Computed values

* CdHgSSe in P3m1: Stillinger-Weber (force field) shear modulus (Hill average) 28.42 GPa, Young's modulus (Hill average) 73.17 GPa, elastic constant C11 96.48 GPa, elastic constant C12 38.14 GPa, elastic constant C13 35.96 GPa, elastic constant C33 103.4 GPa
* HfZr2Ti2N5 in Immm, (001) surface, 15.6 Å film: SCAN+rVV10 (remark: doubtful: it includes the strain energy of another functional's geometry) surface energy 3.01 J/m²
* U2Ni2In in P4/mbm: LDA volume 17.7 Å³ per atom
* FePt₂Zn in No. 123, (110) facet, thickness t = 5.9 Å: rVV10+SOC (remark: doubtful: it includes the strain energy of another functional's geometry) surface energy 1.89 J/m²